[r2SCAN+SOC] trigonal Pt3Cu2 (#164), Li-for-Cu substitution, 1 in 14 (remark: doubtful: it includes the strain energy of another functional's geometry): substitutional energy = -0.93 eV
[WC] PdAgF4 (P21/c), (001) surface, 8.4 Å film (remark: doubtful: a missing or small moment may come from starting with too little spin, or none): calculated energy gap = 0.00 eV
[r2SCAN meta-GGA] tetragonal FrCsKNbO4 (#82): average electron effective mass = 0.49 m₀
[HSE06 hybrid DFT] MgRuGa, thin (110)-oriented layer, about 14 Å thick, with In for the outermost Ga: electron work function = 4.26 eV
[r2SCAN meta-GGA] tetragonal CaNbRh2 (#123), (110) slab, 6.7 Å film: mean density of states in a window of roughly ±0.2 eV centred on EF = 0.841 states/eV per atom
[DFT (PBEsol)] stannite-type Cu2ZnGeS4, Ga-for-Ge substitution, 1 in 5: substitutional energy = -0.74 eV
[HSE06 hybrid DFT] tetragonal ordered Ta0.5Nb0.5O2 (#80), neutral O vacancy (site 2 of 4), 24-atom cell: calculated largest gap near EF = 0.882 eV, calculated HOMO-LUMO gap = 0.882 eV
[AM05] monoclinic Al4N3P (#6), neutral F interstitial, 32-atom cell (remark: doubtful): calculated largest gap near EF = 0.797 eV
[r2SCAN meta-GGA] cubic Ti2CrCo (#225), Zr-for-Ti substitution, 1 in 16 (remark: doubtful): substitutional energy = 0.43 eV
[HISS] orthorhombic CoNi2Te2 (#72), (010) slab, 10.4 Å film (remark: doubtful: it includes the strain energy of another functional's geometry): surface energy γ = 0.37 J/m2
[DFT (PBEsol)] orthorhombic TaCo6Al5 (#65), neutral Co vacancy (8-fold site), 36-atom cell, from the pure elements: formation energy E_f = 1.14 eV
[r2SCAN meta-GGA] Mg2Hg3Zn2Te7 (Cm), Sb substituting for Te (site 5 of 7), 4.76% Sb: cell length a = 19.85 Å, b-axis length = 4.495 Å, cell parameter along the c axis = 11.11 Å, average bond length at the dopant site (4 nearest neighbors) = 2.704 Å, change in average atomic volume = -0.171 %